Computed values

Within r2SCAN meta-GGA, tetragonal SrFeRuAs₂ [I4̄m2, no. 119] is found to have a Fermi-level DOS projected onto Sr 4d orbitals (per eV per Sr atom) of 0.081, a Fermi-level DOS projected onto Fe 3d orbitals (per eV per Fe atom) of 0.26, a Fermi-level DOS projected onto Ru 4d orbitals (per eV per Ru atom) of 0.41, a Fermi-level DOS projected onto As 4s orbitals (per eV per As atom) of 0.010 and a Fermi-level DOS projected onto As 4p orbitals (per eV per As atom) of 0.089.
Within r2SCAN meta-GGA, Au3Zn2Al [Cmmm] is found to have a shortest Au–Al bond length of 2.69 Å and a shortest Au–Zn bond length of 2.74 Å.
rhombohedral Mg₂InN [R3̄m, no. 166] was studied in r2SCAN meta-GGA, where its K0 equals 67 GPa.
Within r2SCAN meta-GGA, monoclinic SrPd₂S₄ [P2₁/m, no. 11] is found to have a bulk modulus divided by modulus of rigidity of 2.90, a longitudinal wave speed cL of 4.12 km/s, a transverse sound velocity of 2.00 km/s, an average acoustic velocity of 2.25 km/s, a θD of 242 K and a minimum lattice thermal conductivity of 0.59 W m-1 K-1.
orthorhombic TiCuAu₄ [Pmmm, no. 47] was studied in r2SCAN meta-GGA, where its electric field gradient (EFG) Vzz at titanium nuclei equals -1.86 ×10²¹ V/m², its η of the EFG at Ti equals 0.29, its absolute value of the nuclear quadrupole coupling constant of titanium equals 11.1 MHz, its highest zero-field quadrupole resonance frequency of the Ti nuclei equals 2.36 MHz, its electric field gradient (EFG) Vzz at copper nuclei equals 0.79 ×10²¹ V/m² and its η of the EFG at Cu equals 0.03.
Within r2SCAN meta-GGA, orthorhombic V₆Mo₅Ru [Immm, no. 71] is found to have an average QTAIM atomic volume of V of 10.4 Å³, an average QTAIM atomic volume of Mo of 17.5 Å³ and an average QTAIM atomic volume of Ru of 19.1 Å³.
Within r²SCAN+rVV10, monoclinic PdRh₃Te₈ [C2/m, no. 12] is found to have a worst-axis ρ0λ of 23.7 ×10⁻¹⁶ Ω m².
Within r2SCAN meta-GGA, Ag6TaF12 [R-3] is found to have a heat of formation of -1.9 eV per atom.
tetragonal TaCoAl₂ [P4/mmm, no. 123] was studied in r2SCAN meta-GGA, where its average imaginary part of the interband relative permittivity (800–2500 nm) equals 38.
Within r²SCAN+U, Pb8Ti8O23 [Pm] is found to have a 2p-projected electron count per O site in the occupied bands of 4.9 and a centre of gravity of the occupied O 2p states with respect to the top of the valence band of -5.02 eV.
orthorhombic TlHg₂Br₅ [Cmcm, no. 63] was studied in r²SCAN+rVV10, where its centre of gravity of the occupied Br 4p states with respect to the top of the valence band equals -1.64 eV.
Within r2SCAN meta-GGA, rhombohedral Ti₃Ru₄Si [R3̄m, no. 166] is found to have a 3d-projected electron count per Ti site in the occupied bands of 2.7, an EF-referenced center of mass of the occupied Ti 3d partial DOS of -2.63 eV, a 4d-projected electron count per Ru site in the occupied bands of 7.4, an EF-referenced center of mass of the occupied Ru 4d partial DOS of -2.82 eV, a 3p-projected electron count per Si site in the occupied bands of 2.9 and an EF-referenced center of mass of the occupied Si 3p partial DOS of -4.30 eV.